First-principles data

r2SCAN+rVV10 gives Cs2AgBi (space group Cmcm, orthorhombic) a density of 5.67 g/cm³, an energy above competing phases of -6 meV/atom and a cohesive energy of 2.24 eV/atom.
r2SCAN meta-GGA predicts that LiMnTe2 (space group P-3m1, trigonal) has a density of 5.48 g/cm³, an energy above competing phases of 36 meV/atom, a cohesive energy of 3.05 eV/atom and a states at Fermi level of 0.40 per eV per atom.
DFT (PBE) predicts that LiBO2 (space group Pna21) has a density of 2.80 g/cm³, an energy above competing phases of 7 meV/atom and a cohesive energy of 5.90 eV/atom. When LiBO2 (phase not stated) is measured, the density is 2.18 g/cm³ (298 K, monoclinic).
r2SCAN+U predicts that Ra2WMoO6 (space group I4/mmm, tetragonal) has a density of 9.64 g/cm³ and an energy above competing phases of 12 meV/atom.
DFT (PBE) gives antiperovskite Sc3InB (space group Pm-3m) a density of 4.20 g/cm³, an energy above competing phases of 83 meV/atom, a cohesive energy of 4.59 eV/atom and a states at Fermi level of 1.02 per eV per atom.
r2SCAN+rVV10 gives KAsTeO6 (space group P312) a density of 4.34 g/cm³, an energy above competing phases of -60 meV/atom and a cohesive energy of 4.08 eV/atom.
r2SCAN meta-GGA predicts that LaNi8 (space group R-3m, rhombohedral) has a density of 8.44 g/cm³, an energy above competing phases of 110 meV/atom and a cohesive energy of 4.62 eV/atom.
r2SCAN+rVV10 predicts that Rb2PtI2Cl4 (space group I4/mmm, tetragonal) has a density of 4.58 g/cm³, an energy above competing phases of 20 meV/atom and a cohesive energy of 3.09 eV/atom.